Calculated properties

## triclinic Bi2Cs2O5 (space group P1)
MACE-MPA-0 (machine-learned potential) results
formation enthalpy: -1.4 eV/atom

## Mg2Cd3SSe4 (space group Imm2)
PBEsol results
formation enthalpy: -0.8 eV/atom

## rhombohedral LaK2RbBr6 (space group R3)
LDA results
formation enthalpy: -2.1 eV/atom

## orthorhombic AlZn2Pt3 (space group Cmmm)
LDA results
remark: doubtful: it includes the strain energy of another functional's geometry
formation enthalpy: -0.7 eV/atom

## trigonal PtHfS2Se2 (space group P3m1)
r²SCAN-L results
remark: doubtful: it includes the strain energy of another functional's geometry
formation enthalpy: -1.0 eV/atom

## rhombohedral Be4NaSb3 (space group R-3m)
PBEsol results
formation enthalpy: 0.1 eV/atom

## rhombohedral AlVO3 (space group R-3)
PBEsol results
formation enthalpy: -2.7 eV/atom

## cubic Al4YSr (space group F-43m)
LDA results
formation enthalpy: -0.4 eV/atom